## Si in Fd-3m, ordered Sn-for-Si substitution (1 per 16 Si sites), F-43m Si15Sn simulation cell, zero net charge
DFT (r2SCAN) results
remark: good to about 1 Å³
misfit volume per Sn solute atom with respect to the pure host: 12.7 Å^3